Calculations on yttrium gallium nitride (YGaN₂) (P4̄m2, tetragonal) with DFT-PBE yield a hole effective mass m_h* harmonically averaged over directions of 1.448 m_e. Calculations on TiVSi2 (Cmmm) with DFT-PBE yield a N(E_F) of 0.662 states/eV per atom and a mean carrier speed at the Fermi energy of 3.314 10⁵ m/s.